Q: What does PBE give for PrTiO2S (P4/mmm) (remark: not the ground state)?
A: The density of states within about 0.2 eV of the Fermi level is 1.562 states/eV per atom, the spin polarisation near the Fermi level is 82.28 % and the largest spin moment on one atom is 2.192 μB.

Q: What does LDA give for CdSbS2Br (C2/m) (+1.5% [100] uniaxial strain)?
A: The computed band gap is 1.36 eV.

Task: estimate the r2SCAN result for a 2D form of GeBi2Se2Te2 (remark: doubtful).
Answer: ionization potential 4.56 eV

Task: estimate the PBE result for ordered Ga0.4Al0.6P0.6As0.4 (R3m) (under biaxial strain of +1.5% in the (0001) plane).
Answer: strain normal to the (0001) plane -0.674 %